Simulation summary

[r²SCAN+rVV10] Rh (111) on MnP-structured NiSi (210): spacing = 1.54 Å